DFT results

According to r²SCAN+rVV10, a surface Pt atom (bonded to 9 Pt, and to Al of the adsorbate; 0.1 Å above the adsorbate-free surface's top heavy atom; one of 2 alike) beside the adsorbed product of the step AlCl3 → AlCl2* + Cl* on uncovered (111) face of platinum (adsorbed at an areal density of 0.94/nm²) (remark: the program warned about the relaxation's electronic state; the product may have lower forms) has a d_min(Pt–Pt) of 2.71 Å, a Pt-Pt bond length (max) of 2.87 Å and a substrate–adsorbate bond distance d(Pt–Al) of 2.42 Å.